DFT-r2SCAN gives monoclinic C4 Ta2 Ti3 (No. 12) an elongation of the equilibrium crystal shape of 1.1, an equilibrium crystal shape (ECS) flatness of 1.03, an area fraction of the dominant facet family in the Wulff shape of 65 %, an average surface energy of the equilibrium crystal shape of 2.121 J m-2, a ΔEf (5 nm particle) of -0.662 eV atom⁻¹ and an equilibrium morphology sphericity of 0.82.
r²SCAN+rVV10 gives Zr5Sb3 (Pnma) an elongation of the equilibrium crystal shape of 1.08, an equilibrium crystal shape (ECS) flatness of 1.1, an area fraction of the dominant facet family in the Wulff shape of 25 %, an average surface energy of the equilibrium crystal shape of 1.44 J m-2, a ΔEf (5 nm particle) of -0.545 eV atom⁻¹ and an equilibrium morphology sphericity of 0.95.
DFT-r2SCAN predicts that ZrGe2O6 (P-31m) has an elongation of the equilibrium crystal shape of 1, an equilibrium crystal shape (ECS) flatness of 1.092, an area fraction of the dominant facet family in the Wulff shape of 68 %, an average surface energy of the equilibrium crystal shape of 1.30 J m-2, a ΔEf (5 nm particle) of -2.330 eV atom⁻¹ and an equilibrium morphology sphericity of 0.94.
DFT-r2SCAN gives Sc4AsS2 (Cmcm) an elongation of the equilibrium crystal shape of 1.04, an equilibrium crystal shape (ECS) flatness of 1.051, an area fraction of the dominant facet family in the Wulff shape of 50 %, an average surface energy of the equilibrium crystal shape of 0.98 J m-2, a ΔEf (5 nm particle) of -1.519 eV atom⁻¹ and an equilibrium morphology sphericity of 0.89.
DFT-r2SCAN gives trigonal Co2 Ga2 Ge1 (No. 164) an elongation of the equilibrium crystal shape of 1.11, an equilibrium crystal shape (ECS) flatness of 1, an area fraction of the dominant facet family in the Wulff shape of 49 %, an average surface energy of the equilibrium crystal shape of 1.468 J m-2, a ΔEf (5 nm particle) of 0.010 eV atom⁻¹ and an equilibrium morphology sphericity of 0.92.
r²SCAN+rVV10 gives K2MgSe2 (Ibam) an elongation of the equilibrium crystal shape of 1.53, an equilibrium crystal shape (ECS) flatness of 1.22, an area fraction of the dominant facet family in the Wulff shape of 28 %, an average surface energy of the equilibrium crystal shape of 0.393 J m-2, a ΔEf (5 nm particle) of -1.362 eV atom⁻¹ and an equilibrium morphology sphericity of 0.91.
DFT-r2SCAN predicts that orthorhombic Nb1 Ti1 (No. 65) has an elongation of the equilibrium crystal shape of 1.01, an equilibrium crystal shape (ECS) flatness of 1.024, an area fraction of the dominant facet family in the Wulff shape of 35 %, an average surface energy of the equilibrium crystal shape of 2.07 J m-2, a ΔEf (5 nm particle) of 0.334 eV atom⁻¹ and an equilibrium morphology sphericity of 0.96.
r²SCAN+rVV10 gives β-zinc diphosphide (No. 14) an elongation of the equilibrium crystal shape of 1.13, an equilibrium crystal shape (ECS) flatness of 1.206, an area fraction of the dominant facet family in the Wulff shape of 44 %, an average surface energy of the equilibrium crystal shape of 0.84 J m-2, a ΔEf (5 nm particle) of -0.177 eV atom⁻¹ and an equilibrium morphology sphericity of 0.90.
DFT-r2SCAN gives orthorhombic Hf1 O4 Sn1 (No. 65) an elongation of the equilibrium crystal shape of 1.19, an equilibrium crystal shape (ECS) flatness of 1.13, an area fraction of the dominant facet family in the Wulff shape of 37 %, an average surface energy of the equilibrium crystal shape of 1.49 J m-2, a ΔEf (5 nm particle) of -2.660 eV atom⁻¹ and an equilibrium morphology sphericity of 0.927.
r²SCAN+rVV10 predicts that monoclinic As2 Ba1 P1 (No. 12) has an elongation of the equilibrium crystal shape of 1.1, an equilibrium crystal shape (ECS) flatness of 1.181, an area fraction of the dominant facet family in the Wulff shape of 27 %, an average surface energy of the equilibrium crystal shape of 0.61 J m-2, a ΔEf (5 nm particle) of -0.659 eV atom⁻¹ and an equilibrium morphology sphericity of 0.92.
r²SCAN+rVV10 gives stannite Cu2HgGeS4 (No. 121) an elongation of the equilibrium crystal shape of 1, an equilibrium crystal shape (ECS) flatness of 1.29, an average surface energy of the equilibrium crystal shape of 0.60 J m-2, a ΔEf (5 nm particle) of -0.281 eV atom⁻¹ and an area fraction of {001} facets in the Wulff shape of 15.6 %.
DFT-r2SCAN gives Sr3Al3N5 (P-1) an elongation of the equilibrium crystal shape of 1.17, an equilibrium crystal shape (ECS) flatness of 1.37, an area fraction of the dominant facet family in the Wulff shape of 22 %, an average surface energy of the equilibrium crystal shape of 1.17 J m-2, a ΔEf (5 nm particle) of -1.147 eV atom⁻¹ and an equilibrium morphology sphericity of 0.89.
DFT-r2SCAN gives orthorhombic In3 O2 Sr7 (No. 65) an elongation of the equilibrium crystal shape of 1.04, an equilibrium crystal shape (ECS) flatness of 1.08, an area fraction of the dominant facet family in the Wulff shape of 22 %, an average surface energy of the equilibrium crystal shape of 0.643 J m-2, a ΔEf (5 nm particle) of -1.162 eV atom⁻¹ and an equilibrium morphology sphericity of 0.94.
DFT-r2SCAN gives trigonal Al1 La2 Pt6 (No. 164) an elongation of the equilibrium crystal shape of 1, an equilibrium crystal shape (ECS) flatness of 1.47, an area fraction of the dominant facet family in the Wulff shape of 33 %, an average surface energy of the equilibrium crystal shape of 1.268 J m-2, a ΔEf (5 nm particle) of -0.914 eV atom⁻¹ and an equilibrium morphology sphericity of 0.92.
DFT-r2SCAN predicts that Ga4TiO8 (C2/m) has an elongation of the equilibrium crystal shape of 1.04, an equilibrium crystal shape (ECS) flatness of 1.4, an area fraction of the dominant facet family in the Wulff shape of 35 %, an average surface energy of the equilibrium crystal shape of 1.17 J m-2, a ΔEf (5 nm particle) of -2.257 eV atom⁻¹ and an equilibrium morphology sphericity of 0.89.
r²SCAN+U gives monoclinic O3 Si1 V1 (No. 15) an elongation of the equilibrium crystal shape of 1.377, an equilibrium crystal shape (ECS) flatness of 1.09, an area fraction of the dominant facet family in the Wulff shape of 35 %, an average surface energy of the equilibrium crystal shape of 1.39 J m-2 and a ΔEf (5 nm particle) of -2.620 eV atom⁻¹.
DFT-r2SCAN gives Ti3Co4Ga (R-3m) an elongation of the equilibrium crystal shape of 1, an equilibrium crystal shape (ECS) flatness of 1.02, an average surface energy of the equilibrium crystal shape of 2.46 J m-2, a ΔEf (5 nm particle) of -0.214 eV atom⁻¹ and an equilibrium morphology sphericity of 0.95.
DFT-r2SCAN predicts that tetragonal Mo6 Ta1 (No. 139) has an elongation of the equilibrium crystal shape of 1.02, an equilibrium crystal shape (ECS) flatness of 1, an area fraction of the dominant facet family in the Wulff shape of 31 %, an average surface energy of the equilibrium crystal shape of 3.15 J m-2, a ΔEf (5 nm particle) of 0.306 eV atom⁻¹ and an equilibrium morphology sphericity of 0.97.
r²SCAN+rVV10 gives BaSm2Te4 (Pnma) an elongation of the equilibrium crystal shape of 1.01, an equilibrium crystal shape (ECS) flatness of 1.106, an area fraction of the dominant facet family in the Wulff shape of 36 %, an average surface energy of the equilibrium crystal shape of 0.60 J m-2, a ΔEf (5 nm particle) of -1.674 eV atom⁻¹ and an equilibrium morphology sphericity of 0.93.
r²SCAN+U+rVV10 gives orthorhombic Fe1 Ni1 O5 P1 (No. 62) an elongation of the equilibrium crystal shape of 1.06, an equilibrium crystal shape (ECS) flatness of 1.39, an area fraction of the dominant facet family in the Wulff shape of 25 %, an average surface energy of the equilibrium crystal shape of 1.32 J m-2, a ΔEf (5 nm particle) of -1.873 eV atom⁻¹ and an equilibrium morphology sphericity of 0.90.
r²SCAN+rVV10 predicts that orthorhombic La4 Te3 Zn1 (No. 65) has an elongation of the equilibrium crystal shape of 1, an equilibrium crystal shape (ECS) flatness of 1.05, an area fraction of the dominant facet family in the Wulff shape of 67 %, an average surface energy of the equilibrium crystal shape of 0.667 J m-2, a ΔEf (5 nm particle) of -1.229 eV atom⁻¹ and an equilibrium morphology sphericity of 0.81.
DFT-r2SCAN gives orthorhombic Ge1 Hf1 (No. 62) an elongation of the equilibrium crystal shape of 1.11, an equilibrium crystal shape (ECS) flatness of 1.05, an area fraction of the dominant facet family in the Wulff shape of 50 %, an average surface energy of the equilibrium crystal shape of 1.303 J m-2, a ΔEf (5 nm particle) of -0.489 eV atom⁻¹ and an equilibrium morphology sphericity of 0.88.
DFT-r2SCAN predicts that Nb3Mo3AlSn (R3) has an elongation of the equilibrium crystal shape of 1.01, an equilibrium crystal shape (ECS) flatness of 1, an average surface energy of the equilibrium crystal shape of 2.46 J m-2, a ΔEf (5 nm particle) of 0.107 eV atom⁻¹ and an equilibrium morphology sphericity of 0.98.
r²SCAN+rVV10 gives Zr4GaN2 (Cmcm) an elongation of the equilibrium crystal shape of 1.07, an equilibrium crystal shape (ECS) flatness of 1.034, an area fraction of the dominant facet family in the Wulff shape of 37 %, an average surface energy of the equilibrium crystal shape of 2.15 J m-2, a ΔEf (5 nm particle) of -1.153 eV atom⁻¹ and an equilibrium morphology sphericity of 0.94.